the aqueous oxidation of the Si-H bond of SiH-H on an edge of a ten-atom cage cut from silicon and capped with H, as on a (100) face (a cluster model of silicon) by peracetic acid, 3 further explicit waters, etchant at 1 mol/L, multistep oxidation / LC-ωPBE-D3(BJ)/SMD//B3LYP-D4 (remark: this method missed its lab check) / Gibbs free energy barrier at 25 °C (largest rise from the reactants or any preceding minimum): 155.3 kJ mol⁻¹ / lg(k/s⁻¹) per bond from Eyring theory at 25 °C and c(etchant) = 1 mol/L: -14.4
Si–F bond breaking by NH3-assisted water attack on the Si(OSiH3)3–F cluster model of fluorinated SiO2 in aqueous media, explicit solvation by 3 further H2O, 1 mol dm⁻³ etchant, associative mechanism as an alternative to the lowest route found / LC-ωPBE-D3(BJ)/SMD//B3LYP-D4 (remark: this method missed its lab check) / Gibbs free energy barrier at 25 °C (largest rise from the reactants or any preceding minimum): 54.5 kJ mol⁻¹